2H-TaS2 in P63/mmc, Bi substituting for Ta, 25% Bi | rVV10 | DOS within ~0.4 eV of EF 0.692 states/eV per atom
TiRuIrAl, (110) surface slab, about 11 Å thick, with In for the outermost Al | HSE06 hybrid DFT | theoretical electronic band gap 0.00 eV
(100)-oriented YZrAs surface in I4/mmm, 6.1 Å film | HISS | work function φ 3.25 eV
wurtzite silicon carbide, Pd_Si center, 1 in 24 | RS-DDH | theoretical largest Eg near the Fermi energy 1.247 eV | theoretical HOMO-LUMO energy gap ΔEHL 1.201 eV | total spin moment per cell 2 μ_B | largest atomic spin magnetic moment 0.593 μ_B; vs expt.: undoped SiC (2H, P63mc): band gap = 3.2 eV
Co2NiSi3, (11-20) surface slab, about 8 Å thick ({110} on the underlying cubic axes), with Ir for the outermost Co | DFT (PBEsol) | theoretical electronic band gap 0.00 eV
AuSnBi in P3m1 | rMS-RPBEl | DOS within ~0.4 eV of EF 0.505 states/eV per atom
Y2MnSnO6 in R3 | DFT (PBEsol) | theoretical HOMO-LUMO energy gap ΔEHL 0.800 eV
Hf2TaGe2 in P4/mbm | GAM | DOS within ~0.2 eV of EF 0.380 states/eV per atom
BaYF5 in P4/mmm, neutral V_Y center, 28-atom cell | WC | total spin moment per cell 3 μ_B | largest atomic spin magnetic moment 0.308 μ_B
LaScTl2Se4 in P2/m, Cd_Tl center (site 2 of 2), 1 in 8 | DFT (PBEsol) (remark: doubtful) | total spin moment per cell 0.324 μ_B | largest atomic spin magnetic moment 0.080 μ_B
(001)-oriented PtAu8 surface in I4/mmm, 4.1 Å film | DFT (PBEsol) | E_surf 1.35 J/m²
YHBrI in P-3m1, sheet, 2 layers | rVV10 | me* 1.37 m_e
zinc dibromide (ZnBr2), neutral Zn_Br center in a sheet, 36-atom cell | HISS (remark: doubtful) | ionisation energy 5.79 eV
(11-20)-oriented SrMgPdAg surface in R3m, 9.2 Å film | r2SCAN meta-GGA | work function φ 3.43 eV
K2VFCl4 in P4/mmm, Co substituting for V, 1 in 4 | r2SCAN meta-GGA | lattice parameter a 7.229 angstrom | c lattice constant 3.922 angstrom | average distance from the dopant site to its 2 nearest neighbors 2.117 angstrom | relative change in volume per atom 0.122 %
LiNbO2 in P63/mmc, Na substituting for Nb, 1 in 8 | HSE06 hybrid DFT (remark: doubtful: the run may have ended in a false, metastable or unconverged electronic or spin state) | theoretical largest Eg near the Fermi energy 0.242 eV | theoretical HOMO-LUMO energy gap ΔEHL 0.000 eV | total spin moment per cell 0.500 μ_B | largest atomic spin magnetic moment 0.117 μ_B